crystal & system & method & remark & ideal coercive field from the steepest point of the switching energy profile, forward [MV/cm] & intrinsic switching field from the maximum slope of the energy path, backward [MV/cm] \\
\hline
polar orthorhombic (Pca21) ZrO2 with In on 12.5% of the cation sites and Ta on 12.5% of the cation sites & stress-free, one quasi-random Zr24In4Ta4O64 cell, uniform polarization reversal with the polar and spacer layers swapping roles & r2SCAN+rVV10 & this method missed its lab check; another path to the same state is lower; real films switch at far lower fields & 10.5 & 10.8 \\
Zn-Si co-doped wurtzite AlN with 16.7% Zn and 16.7% Si on the cation sites & stress-free, one quasi-random Al32Zn8Si8N48 cell, uniform polarization reversal through the layered hexagonal structure & r2SCAN meta-GGA & the same calculation in r2SCAN+rVV10 missed its lab check; real films switch at far lower fields & 42.0 & 41.8 \\
polar orthorhombic (Pca21) HfO$_2$ with 12.5% Ce on the cation sites, the dopants clustered on neighbouring sites & stress-free, Hf28Ce4O64 cell, uniform polarization reversal through the tetragonal structure & DFT (PBEsol) & the same calculation in r2SCAN+rVV10 missed its lab check; real films switch at far lower fields & 13.4 & 13.4 \\
wurtzite AlN alloyed with In at 16.7% of the cation sites & (0001) film at 0% biaxial strain, one quasi-random Al40In8N48 cell, uniform polarization reversal through the layered hexagonal structure & r2SCAN meta-GGA & the same calculation in r2SCAN+rVV10 missed its lab check; real films switch at far lower fields & 40.5 & 40.3 \\
Pca2₁ ZrO$_2$ with 9.38% Mg on cation sites, compensated by vacancies on 4.69% of O sites & stress-free, one quasi-random Zr29Mg3O61 cell, uniform polarization reversal through the tetragonal structure & r2SCAN+rVV10 & this method missed its lab check; a more distorted form of the stress-free polar phase is lower; probably an upper bound; real films switch at far lower fields & 7.6 & 5.6 \\
polar orthorhombic (Pca21) Hf0.5Zr0.5O2 with Ca on 3.12% of the cation sites and compensating vacancies on 1.56% of the O sites & (001) film at +1% biaxial strain, one quasi-random Zr16Hf15CaO63 cell, uniform polarization reversal with the polar and spacer layers swapping roles & DFT-LDA & the same calculation in r2SCAN+rVV10 missed its lab check; real films switch at far lower fields & 28.1 & 22.4 \\
wurtzite GaN doped with Zr (6.25% of cation sites), charge-compensated by cation vacancies (2.08% of cation sites) & stress-free, one quasi-random Ga44Zr3N48 cell, uniform polarization reversal through the layered hexagonal structure & DFT-LDA & the same calculation in r2SCAN+rVV10 missed its lab check; real films switch at far lower fields & 31.6 & 31.6 \\
Pca2₁ HfO$_2$ with 6.25% Fe on cation sites, compensated by vacancies on 1.56% of O sites & stress-free, one quasi-random Hf30Fe2O63 cell, uniform polarization reversal with oxygen crossing the cation planes, through Pbcm & r2SCAN+rVV10 & this method missed its lab check; real films switch at far lower fields & 16.0 & 15.8 \\
polar orthorhombic ZrO$_2$ (space group Pca2₁) & (001) film at +1% biaxial strain, uniform polarization reversal through the tetragonal structure & DFT (PBEsol) & the same calculation in r2SCAN+rVV10 missed its lab check; real films switch at far lower fields & 10.5 & 10.5 \\
wurtzite Al$_{0.67}$Sc$_{0.33}$N alloyed with Y at 8.33% of the cation sites & stress-free, one quasi-random Al28Sc16Y4N48 cell, uniform polarization reversal through the layered hexagonal structure & DFT-LDA & the same calculation in r2SCAN+rVV10 missed its lab check; real films switch at far lower fields & 8.5 & 8.3 \\
Pca2₁ ZrO$_2$ with 3.12% Ca on cation sites, compensated by vacancies on 1.56% of O sites & (111) film at +3% biaxial strain, one quasi-random Zr31CaO63 cell, uniform polarization reversal with the polar and spacer layers swapping roles & DFT (PBEsol) & the same calculation in r2SCAN+rVV10 missed its lab check; real films switch at far lower fields & 5.4 & 5.2 \\
Pca2₁ Hf$_{0.5}$Zr$_{0.5}$O$_2$ with 6.25% Ni on cation sites, compensated by vacancies on 3.12% of O sites & stress-free, one quasi-random Hf15Zr15Ni2O62 cell, uniform polarization reversal with oxygen crossing the cation planes, through Pbcm & DFT (PBEsol) & the same calculation in r2SCAN+rVV10 missed its lab check; real films switch at far lower fields & 26.3 & 16.9 \\
gadolinium- and scandium-doped Pca2_1 HfO$_2$ with the two dopants on 6.25% and 6.25% of the cation sites respectively and 3.12% of the O sites vacant for charge compensation & stress-free, one quasi-random Hf28Gd2Sc2O62 cell, uniform polarization reversal with the polar and spacer layers swapping roles & DFT-LDA & the same calculation in r2SCAN+rVV10 missed its lab check; real films switch at far lower fields & 8.9 & 7.2 \\
HfO$_2$ (Pca2₁) doped with Sn at 25% of the cation sublattice & stress-free, one quasi-random Hf24Sn8O64 cell, uniform polarization reversal with oxygen crossing the cation planes, through Pbcm & DFT (PBEsol) & the same calculation in r2SCAN+rVV10 missed its lab check; real films switch at far lower fields & 16.6 & 16.6 \\
ZrO$_2$ (Pca2₁) doped with Ce at 18.8% of the cation sublattice & stress-free, one quasi-random Zr26Ce6O64 cell, uniform polarization reversal with the polar and spacer layers swapping roles & r2SCAN meta-GGA & the same calculation in r2SCAN+rVV10 missed its lab check; real films switch at far lower fields & 4.1 & 4.6 \\
polar orthorhombic (Pca21) HfO2 with N on 3.12% of the anion sites and compensating vacancies on 1.56% of the O sites & stress-free, Hf32O61N2 cell, uniform polarization reversal through the tetragonal structure & DFT-LDA & the same calculation in r2SCAN+rVV10 missed its lab check; real films switch at far lower fields & 16.3 & 13.5 \\
wurtzite AlN alloyed with Sc at 25% of the cation sites & stress-free, one quasi-random Al36Sc12N48 cell, uniform polarization reversal through the layered hexagonal structure & DFT-LDA & the same calculation in r2SCAN+rVV10 missed its lab check; real films switch at far lower fields & 13.1 & 12.6 \\
wurtzite ZnO alloyed with Mg at 50% of the cation sites & (0001) film at -2% biaxial strain, one quasi-random Zn24Mg24O48 cell, uniform polarization reversal through the layered hexagonal structure & DFT-LDA & the same calculation in r2SCAN+rVV10 missed its lab check; real films switch at far lower fields & 33.6 & 33.6 \\
polar orthorhombic (Pca21) Hf0.5Zr0.5O2 with Gd on 3.12% of the cation sites, Sc on 3.12% of the cation sites and compensating vacancies on 1.56% of the O sites & stress-free, one quasi-random Hf15Zr15GdScO63 cell, uniform polarization reversal with the polar and spacer layers swapping roles & r2SCAN meta-GGA & the same calculation in r2SCAN+rVV10 missed its lab check; another path to the same state is lower; real films switch at far lower fields & 13.9 & 11.6 \\
Gd,Nb-codoped polar orthorhombic Hf$_{0.5}$Zr$_{0.5}$O$_2$ (Pca2₁) with 12.5% Gd and 12.5% Nb on the cation sites & stress-free, one quasi-random Hf12Zr12Gd4Nb4O64 cell, uniform polarization reversal with oxygen crossing the cation planes, through Pbcm & DFT (PBEsol) & the same calculation in r2SCAN+rVV10 missed its lab check; real films switch at far lower fields & 14.6 & 15.4 \\
Pca2₁ ZrO$_2$ with 12.5% Sc on cation sites, compensated by vacancies on 3.12% of O sites & stress-free, one quasi-random Zr28Sc4O62 cell, uniform polarization reversal with oxygen crossing the cation planes, through Pbcm & r2SCAN meta-GGA & the same calculation in r2SCAN+rVV10 missed its lab check; the polar phase is strongly distorted; real films switch at far lower fields & 18.2 & 17.9 \\
Pca2₁ ZrO$_2$ with 3.12% Mg on cation sites, compensated by vacancies on 1.56% of O sites & (001) film at +3% biaxial strain, one quasi-random Zr31MgO63 cell, uniform polarization reversal with oxygen crossing the cation planes, through Pbcm & DFT-LDA & the same calculation in r2SCAN+rVV10 missed its lab check; real films switch at far lower fields & 12.9 & 12.8 \\
polar orthorhombic (Pca21) ZrO2 with La on 6.25% of the cation sites and Nb on 6.25% of the cation sites & stress-free, one quasi-random Zr28La2Nb2O64 cell, uniform polarization reversal with oxygen crossing the cation planes, through Pbcm & r2SCAN meta-GGA & the same calculation in r2SCAN+rVV10 missed its lab check; real films switch at far lower fields & 14.0 & 13.4 \\
Y,Ta-codoped polar orthorhombic Hf$_{0.5}$Zr$_{0.5}$O$_2$ (Pca2₁) with 12.5% Y and 12.5% Ta on the cation sites & stress-free, one quasi-random Hf12Zr12Y4Ta4O64 cell, uniform polarization reversal through the tetragonal structure & DFT (PBEsol) & the same calculation in r2SCAN+rVV10 missed its lab check; real films switch at far lower fields & 11.1 & 12.1 \\